* Ru(PF3)4 on I/Ru(0001) at an I precoverage of 2.5 atoms/nm², 1.59 nm² of surface per periodic cell: rev-vdW-DF2 (remark: an adsorbed state may be short-lived; the layer has a lower arrangement that the search missed; the search may have missed a lower arrangement of the layer) minimum Ru-Ru bond length between adsorbate and surface 2.66 Å, nearest surface Ru distance from adsorbate P 2.34 Å, nearest surface Ru distance from adsorbate F 2.33 Å, longest Ru-P bond length in the adsorbate 2.42 Å, longest F-P bond length in the adsorbate 1.69 Å
* Ru(CO)5 adsorbed on Al-terminated RuAl(100) precovered with 22.3 Ru per nm², 1.61 nm² cell: rev-vdW-DF2 (remark: the program warned about an electronic state; an adsorbed state may be short-lived; it may split as it lands; the search may have missed a lower arrangement of the layer) minimum Ru-Ru bond length between adsorbate and surface 2.82 Å, nearest surface Ru distance from adsorbate C 2.06 Å, longest Ru-C bond length in the adsorbate 2.09 Å, longest C-O bond length in the adsorbate 1.18 Å